Computed values

formula	space group	system	theory	result
K₃TaSe₂Po₂	Fmm2	-	DFT-HSE06	lattice constant a 11.26 Å; lattice constant b 12.56 Å; lattice constant c 8.741 Å
PbZr₃O₇	P2₁/m	substitutional phosphorus on the oxygen site (P_O) (site 6 of 7), 1 in 28	DFT-r2SCAN	lattice constant a 7.114 Å; lattice constant b 4.106 Å; lattice constant c 11.54 Å; mean distance from the doped site to its 4 nearest neighbours 2.560 Å; change in volume per atom 2.679 %
L-Mg₂NF	-	substitutional phosphorus on the nitrogen site (P_N), 1 in 10	DFT-HSE06	lattice constant a 4.235 Å; lattice constant c 10.25 Å; mean distance from the doped site to its 6 nearest neighbours 2.389 Å; change in volume per atom 5.194 %
Sr₂TiTaO₆	Fm-3m	substitutional lanthanum on the strontium site (La_Sr), 1 in 8	DFT-r2SCAN	lattice constant a 7.957 Å; mean distance from the doped site to its 12 nearest neighbours 2.776 Å; change in volume per atom 0.275 %
InGa2AlSb4	C2	-	DFT-r2SCAN	lattice constant a 8.829 Å; lattice constant b 12.53 Å; lattice constant c 4.415 Å
ordered CuGa₀.₅Al₀.₅Se₂	I-42m	-	DFT-r2SCAN	lattice constant a 5.542 Å; lattice constant c 11.29 Å
ordered CdS₀.₂₅Te₀.₇₅	Amm2	-	DFT-r2SCAN	lattice constant a 4.516 Å; lattice constant b 9.051 Å; lattice constant c 12.75 Å
NbSeBr3	P2/c	-	r²SCAN+D3(BJ)	lattice constant a 6.620 Å; lattice constant b 6.936 Å; lattice constant c 12.55 Å